Simulation summary

| Compound | Space group | Case | Method | Calculated Eg [eV] |
|---|---|---|---|---|
| LuScO₃ | No. 140 | - | DFT (PBE) | 0.84 |
| AlIn₂P₂As | No. 44 | at the lattice parameters of In₂GaP₂As | PBE0@PBE | 2.35 |
| SrPdGa3 | Cmcm | +2% uniaxial strain along [100] | DFT (r2SCAN) | 0.00 |
| TlMnF3 | Pm-3m | +0.75% uniaxial strain along [001] | r2SCANh | 3.88 |
| CuInSTe | I212121 | +1.2% shear strain between [100] and [010] | AM05 | 0.00 |
| Hf2Nb2CrN5 | I4/mmm | +1.2% biaxial strain in the (001) plane | DFT (PBE) | 0.00 |
| AlGaB₂N₄ | No. 156 | - | DFT (LDA) | 3.11 |
| HfZrGe2Se8 | Pmm2 | at 7.5 GPa | DFT (LDA) | 0.00 |
| TiNb₄CN₄ | No. 160 | - | r2SCAN+D3(BJ)-ATM | 0.00 |
| Cd₂SeTe | No. 156 | - | hybrid DFT (HSE06) | 0.69 |
| SnSi₆C₃ | No. 8 | - | DFT (r2SCAN) | 0.00 |
| V₂NbHfO₈ | No. 10 | (001) plane strained biaxially by +3% | DFT (LDA) | 0.00 |
| SnCl₄ | No. 13 | - | hybrid DFT (HSE06) | 3.64 |
| SnMoO₄ | No. 65 | under +2.4% shear between [010] and [100] | DFT (PBEsol) | 0.00 |
| Si₅O₆ | No. 14 | - | DFT (PBEsol) | 0.00 |
| In₂Pt₈Se | No. 123 | - | DFT (LDA) | 0.00 |